Simulation summary

Within GGA-PBEsol, Hg2Zn3Cd5S4Se6 in Cm (remark: doubtful: the gap is so narrow that the bands may be inverted) is found to have a mean electron effective mass of 0.04 m_e.
BaMo3Se3 in P63/m was studied in DFT-LDA, where its density of states within about 0.4 eV of the Fermi level equals 0.540 states/eV per atom.